{"formula": "gas-phase dissociative ionization e⁻ + ZnMe(SiCl3) → Zn(SiCl3)⁺ + CH3 + 2 e⁻", "xc": "ωB97M-V//ωB97X-D3(BJ)", "remark": "not checked against measurements", "0 K thermochemical threshold energy [eV]": 10.30}
{"formula": "clean GaAs(110)", "case": "reaction Zn(CH3)2(g) → ZnCH3* + CH3* (dissociative adsorption; ZnCH3 goes to the As atom and CH3 to the Ga atom) at two top atoms that surface each other across a trough (bare Ga and bare As), 1.35 nm² cell", "xc": "r²SCAN+rVV10", "ΔZPE‡ (transition state minus adsorbed state) [eV]": -0.02, "zero-point vibrational energy (ZPVE) correction to the TS energy, relative to the separated reactants [eV]": 0.02, "zero-point energy correction to the adsorption energy before reaction [eV]": 0.04, "change in the product's energy relative to the separated reactants on including ZPE [eV]": 0.05}
{"formula": "prereaction adduct in the vapor-phase silylation MoCl4 + SiH4 → Mo(SiH3)Cl3 + HCl", "case": "triplet", "xc": "PBE0-D3(BJ)//ωB97X-D3(BJ)", "remark": "not checked against measurements", "ΔH(298 K) relative to separated reactants [kJ/mol]": -11.0}
{"formula": "non-crystalline InGaZnO4", "case": "Zn atom (bonded to 5 O; 3.91 Å from the defect) at interstitial H (charge -1; as H on metal; nearest metals Zn at 1.6 Å, In at 1.9 Å, Zn at 2.6 Å, Ga at 3.0 Å and In at 3.3 Å)", "xc": "DFT (r2SCAN)", "remark": "not checked against measurements; a learned potential made the glass; usually not the lowest form at this charge; without the cell's charged background, about 0.2 eV higher per unit of positive charge; with the core hole its sign may differ", "initial-state Zn 1s core-level binding energy shift relative to the Zn average in the defect-free film [eV]": -0.12, "Zn 1s BE shift (initial state only, same atom, defective minus pristine) [eV]": -0.39}
{"formula": "breakdown of CNH2 already adsorbed on copper (111) into NH2* and adsorbed C", "xc": "RPBE//rev-vdW-DF2", "remark": "not checked against measurements", "reaction energy with each species adsorbed separately [eV]": 1.78}
{"formula": "gas-phase dissociative electron attachment e⁻ + Si(O)MeCl → Si(O)Me⁻ + Cl", "xc": "B2GP-PLYP-D3(BJ)//ωB97X-D3(BJ)", "remark": "not checked against measurements", "0 K thermochemical threshold energy [eV]": 2.70}
{"formula": "clean TiN(100) vs. a-SiO2 with 4.1 OH/nm²", "case": "initial uptake of tricarbonyl(1,3-cyclohexadiene)ruthenium after the inhibitor bis(dimethylamino)dimethylsilane (100 Pa; a layer with a one-molecule gap in each cell wherever it stays), precursor at 10 Pa", "xc": "transition-state theory on optB88-vdW//r²SCAN+rVV10 (no better than guessing on published processes)", "remark": "r2SCAN+rVV10 missed its lab check on sticking probabilities; first steps on ideal surfaces, not a film's selectivity; one patch of a glass that a learned potential made; the limits are for a further step that takes 1 s or no time; the slab has a lower form; this approach missed its lab check on selectivity; uptake on SiO2 may be too high; uptake on TiN(100) is rough", "lower-bound log₁₀ uptake-rate ratio, TiN(100)/SiO2, at 150 °C": 8.3, "lower-bound log₁₀ uptake-rate ratio, TiN(100)/SiO2, at 250 °C": 6.8, "lower-bound log₁₀ uptake-rate ratio, TiN(100)/SiO2, at 350 °C": 5.7, "log10(r_TiN(100)/r_SiO2) upper bound (150 °C)": 11.1, "log10(r_TiN(100)/r_SiO2) upper bound (250 °C)": 8.0, "log10(r_TiN(100)/r_SiO2) upper bound (350 °C)": 8.5}
{"formula": "bare Mo(110) slab", "case": "C atom (bonded to 2 H and 2 C) of intact adsorbed Si(nPr)Cl3, coverage 0.89 per nm²", "xc": "r²SCAN on r²SCAN+rVV10 geometries", "remark": "at best metastable, as a reacted form is lower", "ground-state partial charge on C from Bader analysis [e]": 0.09, "q_Bader(C) with the core hole (hole charge included) [e]": -1.07, "increase in the adsorbate's Bader electron population with the core hole (an overestimate of the charge transfer)": 0.39}
{"formula": "P at the (11-23)[1-100] symmetric tilt grain boundary in hcp Ru", "case": "substituting for Ru, 1.21 solute atoms per nm²", "xc": "DFT (r2SCAN)", "closest P-Ru approach [Å]": 2.40, "Bader-analysis charge state of the phosphorus solute (negative = electrons gained) [e]": -0.27, "additional expansion perpendicular to the boundary plane vs. the clean boundary [Å]": -0.03}
{"formula": "hydroxylated wz-ZnO(0001) with 5.6 bridging OH per nm²", "case": "reaction O-H* + GaEt3 → O-GaEt2* + C2H6 (first ligand exchange), 1.08 nm² cell", "xc": "HSE06-D3(BJ)//r²SCAN+rVV10", "remark": "r2SCAN+rVV10 missed its lab check on barriers; the polar slab has an unscreened field", "energy barrier measured from an intermediate [eV]": 1.07, "ΔE_TS with reactants at infinite separation as reference [eV]": -1.05, "backward barrier from the adsorbed products [eV]": 1.53}
{"formula": "wurtzite AlN co-doped with Ca (8.33% of cation sites) and Ti (8.33% of cation sites)", "case": "(0001) film at -3% biaxial strain, one quasi-random Al40Ca4Ti4N48 cell", "xc": "r²SCAN+rVV10", "average effective coordination number of N": 3.7, "average bond length of N [Å]": 1.880}
{"formula": "scandium-doped wurtzite AlN (33.3% of cation sites)", "case": "(0001) film at 0% biaxial strain, one quasi-random Al32Sc16N48 cell", "xc": "r²SCAN+rVV10", "remark": "this method missed its lab check", "basal-plane high-frequency permittivity ε_∞,11, 3 ∥ c": 4.97, "high-frequency relative permittivity ε_∞ along c": 5.21}